| Formula | Symmetry | Theory | Result | experiment |
|---|---|---|---|---|
| VOBrCl | C2, monoclinic | r²SCAN+rVV10 | net spin moment 0.00 Bohr magnetons per atom | - |
| FeVO3F | Cc | r²SCAN+U | theoretical density 4.54 g/cm^3 | FeVO3F (rutile, P42/mnm): density = 4.65 g/cm³ (X-ray density, X-ray cell) |